DFT results

We ran HSEsol on ZrSi2C3 (Cm) and found that its calculated band gap is 1.1 eV.

When Cr2CO (Cmcm) is calculated with r²SCAN, the calculated band gap is 0.0 eV.

When Ta4Rh (I4/m) is calculated with HSE12+SOC, the calculated band gap is 0.0 eV.

We ran DD-RSH-CAM on Na2AgI3 (C2/m) and found that its calculated band gap is 4.2 eV.